r2SCAN+rVV10 gives cinnabar (HgS) a ΔH_f of -0.2 eV per atom. Experiment gives it a formation enthalpy of -13.9 kcal/mol (cinnabar (red)).

r2SCAN+U predicts that a (11-1) slab of monoclinic BiFeO₃ (bismuth iron oxide) [#9] has a surface energy per unit area of 0.7 J/m2.

r2SCAN+rVV10 gives cubic Er₃BiMgSe₃ (erbium bismuth magnesium selenide) [#221] a ΔH_f of -1.5 eV per atom.

r2SCAN+U gives triclinic MnVO₄ (manganese vanadium oxide) [#2] a net magnetic moment μ of 0.0 μ_B/atom.

GGA-PBEsol gives hexagonal ScBeB (scandium beryllium boride) [#194] a bulk modulus K of 138 GPa.

r²SCAN predicts that a (001) slab of tetragonal Ag₂ZnSnS₄ (silver zinc tin sulfide) [#121] (remark: may be polar) has a surface energy per unit area of 1.1 J/m2.

r²SCAN predicts that VGe2 [P6222] has a ρ of 7.51 g/cm³, an E_hull (compound itself excluded from the hull) of 94 meV/atom, a cohesive energy per atom of 4.26 eV per atom and a DOS(E_F) of 0.38 per eV per atom.

r²SCAN gives monoclinic LiLuF₄ (lithium lutetium fluoride) [#14] an ε(0) of 10.

r²SCAN predicts that tetragonal CuFeSe₂ (copper iron selenide) [#122] has a Λ at κ_cum/κ_L = 0.5 (r2SCAN phonon BTE, 300 K) of 256.7 nm and a proportion of the scattering of heat-conducting phonons due to four-phonon processes at 300 K with the r²SCAN meta-GGA of 21 %.

r²SCAN predicts that KCuO2 [Pmmm] has a bulk modulus K of 64 GPa.

r²SCAN predicts that a (20-1) slab of monoclinic Ni₄BeSi (nickel beryllium silicide) [#12] (without spin polarization) has a surface energy per unit area of 2.1 J/m2.

r2SCAN+rVV10 gives Mg3Si2Te6 [R-3] a ΔH_f of -0.6 eV per atom.

r²SCAN predicts that orthorhombic KAgZn₂As₂Se₆ [#23] (temperature: 300) has a r2SCAN-BTE phonon thermal conductivity at 300 K, maximised over all directions of 0.56 W/(m·K), a Tr(κ_L)/3 of the isotopically pure material at 300 K (BTE, r2SCAN functional) of 0.53 W/(m·K), a four-phonon contribution to the total scattering rate of heat-carrying phonons at 300 K (BTE, r2SCAN) of 25.5 %, a Λ at κ_cum/κ_L = 0.5 (r2SCAN phonon BTE, 300 K) of 15.2 nm, a r2SCAN-BTE κ_l ∥ a at 300 K of 0.45 W/(m·K) and a κ_L along b at 300 K (r2SCAN, phonon BTE) of 0.56 W/(m·K).

r²SCAN predicts that monoclinic CuAgP₄ (copper silver phosphide) [#4] (temperature: 600, carriers: holes, doping: 19) has a p-type power factor anisotropy at 600 K (AMSET, best-axis peak over worst-axis value at the same doping) of 1.7, a figure of merit zT at 600 K and optimal hole doping, using an assumed value of κ_l of 2.56, a valence-band deformation potential of 2.7 eV, a high-frequency dielectric constant used as input to AMSET of 13.7, a low-frequency dielectric constant used as input to AMSET of 14.3 and an effective phonon energy for polar optical scattering of 15 meV.

r2SCAN, with a whole hole gives tetragonal ThNi₂Si₂ (thorium nickel silicide) [#139] (element: Si, hole: whole) a first inflection point of the Si K-edge with a full core hole of 1838.6 eV, a position of the lowest-energy peak in the silicon K-edge X-ray absorption spectrum calculated with a full 1s core hole of 1843.4 eV, an absorption cross-section at the first Si K-edge peak with a full core hole of 0.208 Mb and a position of the most intense feature in the silicon K-edge spectrum calculated with a full 1s hole of 1843.4 eV.

Boltzmann equation in r2SCAN+U gives Mg3VO4 [P2/c] (remark: without scattering by spins) a κ_L,max/κ_L,min at 300 K from the r²SCAN+U phonon BTE of 1.34, a lowest directional κ_L at 300 K (r2SCAN+U, phonon BTE) of 19.62 W/(m·K) and an orientation-averaged phonon thermal conductivity at T = 300 K from r²SCAN+U Boltzmann transport calculations of 23.22 W/(m·K).

r2SCAN+rVV10 gives a (110) slab of triclinic (C₂H₆)(CH₄)(HCl)₂(PBrF₂) [#2] (remark: perhaps lowered by a distortion) a surface energy per unit area of 0.1 J/m2.

r2SCAN+D4 gives a (121) slab of triclinic SiB₂C₄SOClF₂₇ [#1] a surface energy per unit area of 0.1 J/m2.

r²SCAN predicts that tetragonal SrCoSi₃ (strontium cobalt silicide) [#107] has a shear modulus of elasticity of 56 GPa and a Young's modulus of 142 GPa.

Ziman's formula (on r2SCAN's electron-phonon coupling, with PBEsol's spin-orbit correction) gives hexagonal Ac-In compound AcIn₃ [#194] (spin-orbit: if heavy) a temperature coefficient of the phonon-limited resistivity at 300 K (r2SCAN, with any spin-orbit correction) of 0.342 % per K.

Boltzmann equation in PET-MAD, on a structure that the potential relaxed and DFT didn't predicts that ScSe2 [C2/m] (temperature: 300) has a wave-like tunneling fraction of κ_L at 300 K from the Boltzmann transport equation with a machine learning potential of 2.60 %, a relative weight of the four-phonon channel in the scattering of phonons that carry heat, from MLIP-based Boltzmann transport at 300 K of 8.7 %, a thermal-conductivity-weighted median phonon mean free path at 300 K from the BTE with a machine-learning interatomic potential of 20.9 nm, a BTE-calculated a-axis lattice thermal conductivity κ_L at T = 300 K using a machine learning potential (MLP) of 2.05 W/(m·K), a lattice thermal conductivity along the b axis at 300 K from the Boltzmann transport equation with a machine-learning potential of 6.81 W/(m·K) and a lattice thermal conductivity κ_L in the c direction at 300 K from the phonon BTE with a machine learning interatomic potential of 6.05 W/(m·K).

r²SCAN predicts that cubic ZnPd₃Se₄ (zinc palladium selenide) [#218] has a net magnetic moment μ of 0.0 μ_B/atom.

HSE gives tetragonal Mg₂GeTe₄ [#121] a calculated smallest direct band-gap energy E_g,dir of 2.14 eV.

r²SCAN gives cubic Mn-Fe compound Mn₄Fe [#198] a shear modulus of elasticity of 76 GPa and a Young's modulus of 176 GPa.